Computed values

Task: estimate the r2SCAN meta-GGA result for La2Zn4Ge2CN (C2/m).
Answer: average bond length from N to its 2 closest atoms 1.977 Å and average bond length from C to its 2 closest atoms 1.974 Å